At the r2SCAN+U level, MnCrO(PO4) (C2/c) shows a theoretical density of 4.04 g/cc.